{"formula": "Mg3TiRh4", "sg": "P4/mmm", "xc": "LDA", "electronic DOS in a window of about ±0.2 eV centered on the Fermi energy [states/eV per atom]": 0.393}
{"formula": "WMnMg2O6", "sg": "P2_1/c, no. 14", "case": "ferromagnetic order", "xc": "N12-SX", "calculated energy gap [eV]": 1.56}